First-principles data

[PET-OMat-S (machine-learned potential)] Ba2RhPdSn4 (space group Amm2), at 1.5 GPa: volume = 27.1 Å³ per atom
[r2SCAN] Ba4NiAu (space group C2/m): energy of formation = -0.23 eV per atom
[LC-ωPBE] NaBaCoH6 (space group F-43m), +1.12% shear strain between [110] and [001]: calculated band gap = 9.66 eV
[HSE06] MnSO4 (space group C2/c) (remark: not the ground state): largest spin moment on one atom = 4.616 μB, median energy of the optical transitions = 14.63 eV [experiment: MnSO4 (CrVO4 type): ordered moment = 4.8 μB (for Mn, neutron diffraction)]